First-principles data

Crystal	Symmetry	Case	Functional	Remark	Result
TiSnSe$_2$Te$_2$	No. 6	-	TPSS	-	density of states within about 0.4 eV of the Fermi energy 0.428 states/eV per atom
W$_3$MoO$_{12}$	No. 75	Ta replacing W (site 1 of 3), 1 in 6	PET-MAD-S 1.6 (machine-learned potential)	-	substitution energy -0.7 eV
ScAl$_2$In$_3$N$_6$	No. 8	-	DFT-PBE	doubtful: it includes the strain energy of another functional's geometry	formation enthalpy -0.6 eV atom⁻¹
Cd5S3Se2	R3m	-	DFT-PBE	-	cell volume per atom 28 Å³ per atom
SnC$_2$Si$_5$	No. 38	-	DFT-PBEsol	-	formation enthalpy 0.4 eV atom⁻¹
Sc$_2$O$_3$(10-11) surface	No. 167	6.6 Å film	DFT-PBEsol	-	electron affinity (EA) 3.3 eV
CuPt-ordered Ga$_2$PAs(11-20) surface	No. 160	3.9 Å film	DFT (r2SCAN)	doubtful: it includes the strain energy of another functional's geometry	surface energy σ 0.6 J m-2
InNa3O2	Pmmm	Pb substituting for In, 1 in 4	DFT (r2SCAN)	-	density of states within about 0.4 eV of the Fermi energy 0.221 states/eV per atom